r2SCAN+rVV10 predicts that a surface Sn atom (bonded to 4 O and 2 F; 2.1 Å below the surface's top heavy atom; one of 6 alike) of fluorinated rutile SnO2(110), with 4.7 terminal F and 4.7 bridging F per nm² has a shortest bond length Sn-O of 2.02 Å, a longest bond length Sn-O of 2.03 Å and a bond length Sn-F of 2.08 Å.